First-principles data

HISS+SOC predicts that W2HfC3 (space group P-3m1, #164) has a computed band gap of 0.00 eV.

Stillinger-Weber (force field) predicts that Cd2STe (space group Pmn21, #31) (at 1 gigapascals) (remark: without LO-TO splitting) has a highest Γ-point phonon frequency of 364 cm^-1.

r²SCAN+D3(BJ) predicts that Ga2CaSiN4 (space group I-42m, #121) (at 12 gigapascals) has a static k value of 11.1.

DFT-PBEsol gives Ti2HfNbC4 (space group P4mm) an average DOS within approximately ±0.2 eV of the Fermi level of 0.248 states/eV per atom, a Hill shear modulus of 202.5 GPa, a Young's modulus (Voigt–Reuss–Hill average) of 486.9 GPa, a single-crystal elastic constant C11 of 534.1 GPa, a single-crystal elastic constant C12 of 166.8 GPa and a single-crystal elastic constant C13 of 113.5 GPa.

MACE-MPA-0 (machine-learned potential) gives SiGeO4 (space group P1, #1) (remark: without LO-TO splitting) a highest Γ-point phonon frequency of 1076 cm^-1.

r²SCAN+rVV10 predicts that Cu2CrS4 (space group I-42m) (at 2 GPa) has a cell parameter a of 5.175 Å, a length of lattice vector c of 9.560 Å, a ρ_calc of 3.986 g/cm³, a ⟨d_NN⟩ of 2.154 Å, a shortest S nearest-neighbour distance of 2.121 Å and a distance from S to its farthest first-shell neighbor of 2.237 Å.

DFT-HSE06 predicts that GaInPSb (space group R3m, #160) (+2.4% [0001] uniaxial strain) has a computed band gap of 0.00 eV.

DFT-r2SCAN predicts that In2Zn2CdO6 (space group R3m, #160) has a CBM effective mass of 0.18 m₀.